Simulation summary

Compound  Space group  System  Functional  Mean outward shift of the defect site's first shell of neighbours [Å]  Largest shift of a host atom [Å]
MgHfPtZn  F$\bar{4}$3m, #216  $\mathrm{Hf_{Pt}}^{×}$, 32-atom supercell  r2SCAN  0.126  0.162